formula, space group, functional, bulk modulus [GPa]
ThRh3, Pm-3m, r²SCAN, 183
Ru-Rh-Al compound Ru₃RhAl₄, "Im3̄m, #229", GGA-PBE, 203